{"compound": "ordered Mo0.5W0.5S3", "space_group": "P4/n", "method": "DFT (PBEsol)", "remark": "doubtful: it relaxed to a cell whose proportions differ from the given one's by over 8%", "formation energy [eV per atom]": -0.4}